Computed values

We ran r²SCAN on a TiIr$_{3}$/CdTe(110) stack and found that its interfacial energy γ is 1.02 J m⁻².
When the NiAl(110)/corundum-structured Al$_{2}$O$_{3}$(11$\bar{2}$0) interface is calculated with r2SCAN+rVV10, the metal–substrate distance is 1.80 Å.
We ran r2SCAN+rVV10 on ZrGe$_{2}$(010) [Cmcm] on a TiAl$_{3}$(001) [I4/mmm] substrate and found that its W$_{sep}$ is 4.19 J m⁻², its minimum distance across the interface d$_{min}$ is 2.75 Å and its contact potential difference is 0.94 eV.
When a largely disordered NbTl gate electrode on a-Al$_{2}$O$_{3}$, with 2 interfacial O atoms per nm² is calculated with r2SCAN with HSE06 band edges (remark: a learned potential made the glass; doubtful), the hole barrier height is 4.281 eV.
We ran r2SCAN+rVV10 with HSE06 band edges on LaSeF(10$\bar{1}$2) [P6$_{3}$/mmc] covered by LaMg$_{2}$(111) [Fd$\bar{3}$m] (remark: this method failed a lab check: a barrier's change between two metals on one substrate) and found that its electron barrier height is -0.10 eV and its hole barrier height is 2.55 eV.
We ran r2SCAN+rVV10 on the NiAl(110)/KCl(001) interface (remark: this method failed a lab check: a work of adhesion's change between two substrates) and found that its W$_{sep}$ is 0.26 J m⁻², its interfacial work of adhesion (bounded above by 2γ of the metal) is 0.26 J m⁻² and its contact angle is 151 degrees.
When a largely disordered NiTa gate electrode on a-ZrO$_{2}$, with 7 interfacial O atoms per nm² is calculated with r²SCAN (remark: a learned potential made the glass), the vacuum work function of the electrode cleaved from the insulator is 4.800 eV.
We ran r²SCAN on a CoSi/Si(110) stack, with Zr segregated at the interface and found that its interfacial energy γ is 0.93 J m⁻².